compound; space group; case; functional; remark; result
amorphous H12Si108 (a-Si:H, 10 at.% H); -; reaction Si-Si + HF → Si-F + H-Si of one molecule with one Si-Si bond, at one 2.45 Å bond picked for a low transition state, with the attacked Si bonded to 4 Si, and the leaving Si to 4 Si at angles of 102°, 114° and 118° to the bond; r2SCAN on r2SCAN+rVV10 geometries; "barely checked against measurements; a learned potential made the glass; other bonds change too; probably about 0.2 eV too low, to judge by coupled cluster on molecules; the highest of 4 saddles; a higher saddle may lie on the way"; barrier height from the molecule's lowest-energy configuration adjacent to the bond 0.81 eV
the aqueous cleavage of the Sn-O bond of Sn(CH3)(OH)2-OSn(OH)2CH3 (a cluster model of a tin-oxo resist) by HF2⁻; -; 3 further explicit waters, etchant at 1 mol/L, a path on which the metal first binds the new group; r2SCAN-D4/SMD//B3LYP-D4; "this method missed its lab check; includes the metal's uptake of water; the metal may hold too few waters; forms with a further bridge, which can be much lower, were left out"; "ΔG(separated reactants → reactant complex) at 25 °C -0.9 kJ mol⁻¹; G(first intermediate) − G(separated reactants) at 25 °C (intermediate with the bond intact and a new non-water group on the metal) -37.0 kJ mol⁻¹; Gibbs free energy of TS2 (Sn–F bond formation) relative to the separated reactants at 25 °C -11.8 kJ mol⁻¹; ΔG(IM2) relative to isolated reactants (bond unbroken, new metal-bound group other than H₂O, T = 25 °C) -60.5 kJ mol⁻¹; free energy at 25 °C of the third activated complex (2 hydrogen transfers) with the separated reactants taken as zero -42.0 kJ mol⁻¹; Gibbs free energy of the third intermediate (bond intact, new non-water ligand on the metal) relative to the separated reactants at 25 °C -60.0 kJ mol⁻¹"
bare tetragonal W2N(001), of the β-Mo2N type; -; reaction H2 → H* + H* (with one H going to the surface's N), 1.46 nm² cell; RPBE//r2SCAN+rVV10; "r2SCAN+rVV10 missed its lab check on barriers; its electronic state is in doubt; the slab has a lower form"; E_TS − E(separated reactants) 0.87 eV
GaN; -; Li in an interstitial position next to Li at the Ga position, charge -1, Cs symmetry, local vibrational mode: the 3rd highest of 9 found about its light atoms, mostly of atoms other than the defect's Li and Li, in a phonon gap; DFT (r2SCAN); "its lab check passed, but had no case like this; further local modes may be missing"; "harmonic wavenumber 517 1/cm; harmonic wavenumber (⁶Li in place of ⁷Li at both of the defect's Li) 518 cm-1"
the reaction CHNH* → CNH* + H* on Al/Co-terminated CoAl(110); -; -; harmonic transition-state theory on r2SCAN+rVV10//rev-vdW-DF2; "the same calculation in rev-vdW-DF2 missed its lab check on barriers; the slab's lower magnetic state isn't used"; "log10 of the forward rate constant in s⁻¹ at 200 °C 3.4; log10 of the forward rate constant in s⁻¹ at 300 °C 5.1; log10 of the forward rate constant in s⁻¹ at 400 °C 6.4; 300 °C reverse rate constant per site at unit coverages, log10(k/s⁻¹) 1.8"
CaAl2Si2; P-3m1; r2SCAN structure; DFT (r2SCAN); -; "G/A (ballistic) across (0001) 0.0449 ×10¹⁵ S/m²; G/A (ballistic) across (10-10) 0.0726 ×10¹⁵ S/m²; G/A (ballistic) across (11-20) 0.0739 ×10¹⁵ S/m²; G/A (ballistic) across (10-11) 0.0685 ×10¹⁵ S/m²"
amorphous InGaZnO4 (a-InGaZnO4); -; "O atom (bonded to 1 Ga and 2 Zn; 3.81 Å from the defect) at an O vacancy (charge 0; the missing O was bonded to 2 In and 1 Zn; nearest metals In at 1.7 Å, In at 2.0 Å, Zn at 2.6 Å, Ga at 3.4 Å and Ga at 3.7 Å)"; DFT (r2SCAN); "such values missed their lab check; a learned potential made the glass"; "¹⁷O quadrupole coupling C_Q (eQV_zz/h) 4.41 MHz; EFG asymmetry parameter η 0.09"
SiF3* → SiF2* + F* on the Si-terminated (10-11) surface of hexagonal MoSi2; -; -; harmonic transition-state theory on optB88-vdW//rev-vdW-DF2; the same calculation in rev-vdW-DF2 missed its lab check on barriers; "log10 of the forward rate constant in s⁻¹ at 200 °C 11.5; log10 of the forward rate constant in s⁻¹ at 300 °C 11.6; log10 of the forward rate constant in s⁻¹ at 400 °C 11.7; 300 °C reverse rate constant per site at unit coverages, log10(k/s⁻¹) 11.1"
isolated neutral Cl–Ca diatomic system; -; lowest electronic state found, relative to the separate atoms; scalar-relativistic ωB97M-V; not checked against measurements; "interaction energy ΔE_int at 1 Å 85.18 eV; interaction energy ΔE_int at 1.1 Å 56.88 eV; interaction energy ΔE_int at 1.2 Å 39.34 eV; interaction energy ΔE_int at 1.3 Å 27.86 eV; interaction energy ΔE_int at 1.4 Å 18.52 eV; interaction energy ΔE_int at 1.5 Å 11.72 eV"
Si-terminated IrSi(011) with one Ir atom 3.5 Å below the surface replaced by In; -; axes b < a < c; rev-vdW-DF2; a whole plane shifted sideways, so it may depend on the slab's size; "vertical position of In above the clean surface's outermost atoms -3.29 angstrom; shift of In from its lattice site 0.25 angstrom; shortest In–Si distance 2.60 angstrom; shortest In–Ir distance 2.72 angstrom; Bader charge on In 0.61 e; maximal displacement magnitude among host atoms 0.50 angstrom"
pristine (001) facet of C54-type TiSi2; -; "C atom (bonded to 3 H and N; one of 4 alike) of intact adsorbed SiMe2(NMe2)2, coverage 0.64 per nm²"; r2SCAN on r2SCAN+rVV10 geometries; "the thin slab distorts; the surface is metastable, as it has a lower form"; "ground-state Bader charge of C 0.27 e; Bader charge on core-ionised C, counting the hole's positive charge -0.83 e; Bader electrons gained by the adsorbate upon core-hole creation (overestimates the charge transfer) 0.37; initial-state C 1s CLS range over like atoms (max − min) 0.38 eV"
wurtzite GaN doped with 41.7% Sc on the cation sites; -; stress-free, one quasi-random Ga28Sc20N48 cell, lowest unconstrained path found for polarization reversal in 48 formula units; DFT (r2SCAN); not checked against measurements; polarization switching barrier 72.4 meV per formula unit